Computed values

compound  symmetry  case  method  remark  formation enthalpy [eV]
MoTa2N3  P-62m, No. 189  neutral N vacancy defect, 36-atom cell, chemical potentials of the pure elements  SCAN+rVV10  doubtful: it includes the strain energy of another functional's geometry  2.45
ZnLu2O4  C2/m, No. 12  neutral Lu self-interstitial, 28-atom cell, chemical potentials of the pure elements  DFT (PBEsol)  -  -0.94
Cr2Co  I4/mmm  neutral Cr vacancy, 27-atom cell, Co-rich  DFT (PBEsol)  -  2.79
Rh6NbZr  P63/mmc, No. 194  neutral Zr vacancy defect, 48-atom cell, chemical potentials of the pure elements  SevenNet-0 (machine-learned potential)  -  3.65
OsFrF6  R-3, No. 148  neutral F self-interstitial, 24-atom cell, chemical potentials of the pure elements  r2SCAN meta-GGA  doubtful: it includes the strain energy of another functional's geometry  1.00
CuIr3La2P4  P-4m2, No. 115  neutral Cu antisite on the La site, 30-atom cell, chemical potentials of the pure elements  DFT (PBEsol)  -  5.01
LiH3NI  P21  neutral H vacancy (site 3 of 3), 24-atom cell, from the pure elements  PET-OMat-S+D3(BJ) (machine-learned potential)  -  2.65
Mg7Sb  P-6m2, No. 187  neutral Mg antisite on the Sb site, 48-atom supercell, Mg-rich conditions  DFT-LDA  doubtful: it includes the strain energy of another functional's geometry  0.12
MnRb2Cl5Br  I4mm, No. 107  neutral Mn vacancy defect, 36-atom cell, chemical potentials of the pure elements  PET-OMat-S (machine-learned potential)  -  5.15
Sc4RuRh2Sn  R-3m  neutral Sc-on-Ru antisite, 32-atom cell, from the pure elements  r2SCAN meta-GGA  -  2.34
Y4Ag3Ga  R-3m  neutral Ag vacancy (site 1 of 2), 32-atom cell, from the pure elements  MACE-MPA-0 (machine-learned potential)  -  1.47
In2ZnPdPt2Ti3  Amm2, No. 38  neutral C interstitial, 27-atom cell, chemical potentials of the pure elements  HSE06 hybrid DFT  doubtful: it includes the strain energy of another functional's geometry  0.84